Computed values

Hf at the Σ11 (113)[1-10] symmetric tilt grain boundary in fcc Cu, substituting for Cu 1.2 Å from the boundary plane, one solute atom per 0.85 nm² / r2SCAN (remark: this method missed its lab check) / energy of the segregated solute minus that of the solute on a substitutional site in bulk Cu -0.20 eV